DFT results

TaRh5 [Cmmm]; HSE06 hybrid DFT; lowest zone-centre optic mode frequency (negative when imaginary) 128.5 1/cm
NaGaAsH [P6_3mc, #186]; r2SCAN meta-GGA; strong-absorption onset (α = 10 μm⁻¹) 2.731 eV; power reflection coefficient at 589 nm 27.07 %; n(589 nm) 3.145; optical extinction coefficient at a wavelength of 589 nm 0.260; n(193 nm) 1.880; optical extinction coefficient at a wavelength of 193 nm 1.988